Computed values

Nb4N3 (I4/mmm), Ag on Nb's site, the lowest of the inequivalent sites, rich limits set by the pure elements or spontaneous vacancies, ignoring other compounds / optB86b-vdW on r²SCAN geometries (remark: not checked against measurements) / solution energy of Ag under Nb-rich conditions, relative to bulk Ag 3.45 eV / solution energy of Ag under N-rich conditions, relative to bulk Ag 1.44 eV
interstitially incorporated Mo in amorphous Al2SiO5, charge +2, Fermi level at mid-gap, mean over cells' lowest sites / DD-PBE0 on r²SCAN geometries (remark: not checked against measurements; a learned potential made the glass) / solution energy relative to a free molybdenum atom -3.97 eV
RhSi (Pnma), Cu on Rh's site / DFT-r2SCAN (remark: not checked against measurements) / defect formation energy of dissolved Cu, chemical potentials fixed by bulk Cu and bulk Rh 1.66 eV
Al1 N1 Ti2 (P63/mmc, No. 194), vanadium interstitial defect / RPBE on r²SCAN geometries (remark: not checked against measurements) / E_sol(V) vs. bulk V 3.10 eV